Simulation summary

Calculations on a Hf_Ti center (site 2 of 3) in Co4 Mo1 Ti5 in P4/mmm (1 in every 20 substituted) with N12 (remark: doubtful: it includes the strain energy of another functional's geometry) yield an energy of substitution of -0.01 eV.
With r2SCAN-L, we obtain for a Ge_Si center (site 4 of 4) in P4 Pt1 Si4 in P1 (1 in every 16 substituted) (remark: doubtful: it includes the strain energy of another functional's geometry) an energy of substitution of 0.35 eV.
With PBEsol, we obtain for Mo8 Ta1 W2 in C2/m a density of states N(E) averaged over approximately EF ± 0.4 eV of 0.552 states/eV per atom.
Calculations on B2 PtAl with r²SCAN yield an Im(ñ) at 193 nm of 1.518.